First-principles data

Within rev-vdW-DF2, solid Ca(dme)(C5H5)2 (molecular crystal, space group Fdd2, 2 formula units per primitive cell) (remark: this method missed its lab check on differences between like compounds; probably too high, as the crystal has no thermal expansion or disorder) is found to have a molar entropy of sublimation at T = 298 K and p = 1 bar of 225 J/(mol K).

solid Ti(C5H4tBu)(C5H7N2)Cl2 (C5H7N2 has SMILES Cc1cc(C)[n-]n1) (molecular solid, space group: P1̄, formula units per primitive cell: 2) was studied in rev-vdW-DF2 (remark: this method missed its lab check on differences between like compounds; probably too high, as the crystal has no thermal expansion or disorder), where its molar entropy of sublimation at T = 298 K and p = 1 bar equals 245 J/(mol K).

solid Os(tfac)2(CO)2 (molecular lattice, sp. gr. P1̄, primitive-cell Z = 2, hypothetical packing borrowed from the Ru congener, ordered version of a disordered structure) was studied in rev-vdW-DF2 (remark: this method missed its lab check on differences between like compounds; probably too high, as the crystal has no thermal expansion or disorder), where its molar entropy of sublimation at T = 298 K and p = 1 bar equals 238 J/(mol K).

solid Fe(C8H13SeSi)(C5H5) (C8H13SeSi has SMILES C[Si](C)(C)[Se]c1ccc[cH-]1) (molecular crystal, space group Pnma, Z = 4) was studied in rev-vdW-DF2 (remark: this method missed its lab check on differences between like compounds; probably too high, as the crystal has no thermal expansion or disorder), where its molar entropy of sublimation at T = 298 K and p = 1 bar equals 236 J/(mol K).